Calculated properties

LAK on r2SCAN geometries gives an O atom (bonded to 1 In and 2 Ga; 2.69 Å from the defect) at an O vacancy holding two H (charge +2; as one H on metal and a hydroxyl; the missing O was bonded to 3 In and 1 Zn; nearest metals Zn at 1.7 Å, In at 2.2 Å, In at 2.3 Å, In at 2.5 Å and Zn at 3.0 Å) in amorphous InGaZnO4 (remark: such values missed their lab check; a learned potential made the glass) a C_Q (e²qQ/h) of ¹⁷O of -4.75 MHz.